When a crystal of WS2 grown at anion share 0 and a temperature of 400 °C, with tantalum doping of 10^20.7 per cm³ is calculated with our DFT code (r2SCAN) (remark: in holes, at the solubility limit), the log10 of the doping limit in cm⁻³ is 20.19.
We ran HSE06 on KRhS2 (space group R-3m) and found that its calculated smallest valence-to-conduction band separation at the same k-point is 2.43 eV.
When Bi2Si3O9 (space group P63/m) is calculated with r²SCAN, the ρ_calc is 5.56 g/cm3, the formation energy with respect to competing phases is 3 meV atom⁻¹ and the E_coh is 5.60 eV per atom.
We ran r²SCAN on Cs3Rb4GdO5 (space group P1, No. 1) and found that its volume is 26.4 A^3/atom.
When ScOI (space group P4/nmm) is calculated with r2SCAN+D4, the total magnetic moment per atom is 0.00 μB per atom.
We ran PBE on a (001)-oriented surface of Ca2Ir2Ge (space group Immm, No. 71) and found that its work function φ is 2.07 eV.
We ran r²SCAN on ScHf2As3Se6 (space group P-31m, No. 162) and found that its ρ_calc is 5.99 g/cm3, its E_coh is 4.53 eV per atom and its total DOS at the Fermi energy is 0.193 per eV per atom.
When a (001)-oriented surface of BaMo2P2 (space group I4/mmm, No. 139) is calculated with PBE, the E_surf is 0.60 J/m2.
We ran r²SCAN on RhIr3Al4 (space group I4/mmm) and found that its total magnetic moment per atom is 0.00 μB per atom.
When C: diamond with 3 C removed, in charge state −1, structure 0a1ef9 is calculated with our DFT code (PBEsol), the E_rel (start = 0) is 2.02 eV.
When AgTe2I (space group P21/c, No. 14) is calculated with r2SCAN+rVV10, the total magnetic moment per atom is 0.00 μB per atom.
We ran VASP (PBEsol) on SnSe grown in a hydrogen ambient (10^0 bar, 700 °C, anion share 1) with Na at a doping level of 10^19.6 cm⁻³ and found that its log₁₀ of the free-hole density n_h in cm⁻³ is 20.50, its acceptor level above the valence band maximum is 0.00147 eV, its log₁₀ of the concentration of compensating charges in cm⁻³ is 15.82 and its supersaturation (μ − μ_sat) is -0.412 eV.
We ran r2SCAN+rVV10 on BaIn2Te4 (space group P4/nbm, No. 125) and found that its total magnetic moment per atom is 0.00 μB per atom.
When Cs2Li5Pt10 (space group Amm2) is calculated with PBE, the total magnetic moment per atom is 0.00 μB per atom.
We ran r²SCAN on PaPO (space group P4/nmm) and found that its ρ_calc is 9.45 g/cm3, its formation energy with respect to competing phases is 18 meV atom⁻¹, its E_coh is 6.68 eV per atom and its total DOS at the Fermi energy is 0.16 per eV per atom.
When orthorhombic Mo2C is calculated with r²SCAN, the ρ_calc is 9.09 g/cm3, the formation energy with respect to competing phases is -28 meV atom⁻¹, the E_coh is 6.42 eV per atom and the total DOS at the Fermi energy is 0.51 per eV per atom. Experimentally, it has a density of 9.18 g/cm³ (β, orthorhombic). Experimentally, Mo2C (β, hexagonal, P63/mmc) has a cohesive energy of 7.18 eV per atom (atomization energy from thermochemical data at 298 K).
We ran r²SCAN on Co4Zn5Ge3 (space group P4mm) (remark: the magnetic order is undecided) and found that its site magnetic moment (max.) is 0.26 μ_B, its μ_0M is 0.00 T, its abs((N_↑ − N_↓)/(N_↑ + N_↓)) at E_F is 0.0 % and its min(E_non-FM) − E_FM is -0.3 meV per magnetic atom.
When BiHgO2Cl (space group Cmcm, No. 63) is calculated with r2SCAN+rVV10, the formation energy is -0.99 eV per atom.
When a (0001)-oriented surface of CsLi2Pt3 (space group P6/mmm, No. 191) (a different cut) is calculated with PBE, the E_surf is 1.25 J/m2.
When Rb3Cu3Se2S (space group Cmcm, No. 63) (nonmagnetic calculation) is calculated with r2SCAN+rVV10, the formation energy is -0.81 eV per atom.
We ran PBE on the (001) surface of Au2Be (space group I4/mcm) and found that its work function φ is 4.62 eV.
We ran r²SCAN on the H interstitial in PrMg2 (space group Fd-3m, No. 227) (remark: 4f moments left out) and found that its H–host binding energy for a single guest atom is 0.48 eV, its partial atomic volume of a single added H atom is 3.4 Å³ and its change in the cell's net magnetic moment due to a single hydrogen interstitial is 0.00 μ_B.
When KCaAl6Si2 (space group P4/mmm, No. 123) is calculated with PBE, the ρ_calc is 2.16 g/cm3, the E_coh is 3.35 eV per atom and the total DOS at the Fermi energy is 0.19 per eV per atom.
When Hf2PbB (space group P63/mmc, No. 194) is calculated with r²SCAN, the total magnetic moment per atom is 0.00 μB per atom.